DFT results

| Formula | Symmetry | System | Method | Result |
|---|---|---|---|---|
| orthorhombic Zn2BeO3 | No. 44 | - | the study of doping limits (r²SCAN, against HSE06's band edges) | n-type doping limit below the conduction-band bottom -0.80 eV; p-type doping limit above the valence-band top 0.35 eV |
| NaTiW5Si12N24 | Pm | - | r²SCAN+rVV10 | shear modulus 54 GPa; Young's modulus 138 GPa |
| InBO3 | R32 | - | r2SCAN meta-GGA | formation energy -2.20 eV/atom |
| monoclinic Os2As2TeSe | No. 4 | - | r²SCAN+rVV10 | volume 19.0 Å³/atom |
| Ti8C2N | C2/m | - | r2SCAN meta-GGA | magnetic moment 0.00 μB/atom |
| orthorhombic Ta2Nb4AuBi | No. 63 | - | r2SCAN meta-GGA | computed band gap 0.00 eV |
| Co4OsPt3 | P-6m2 | (0001) surface, slab: large | r2SCAN meta-GGA | adsorption energy of H2O by r2SCAN -0.80 eV; adsorption energy of NH3 by r2SCAN -1.11 eV; adsorption energy of H2O less that of NH3 by r2SCAN 0.30 eV |
| tetragonal Ba4As2Se | No. 122 | - | r2SCAN meta-GGA | density 5.20 g/cm³; cohesive energy 4.02 eV/atom |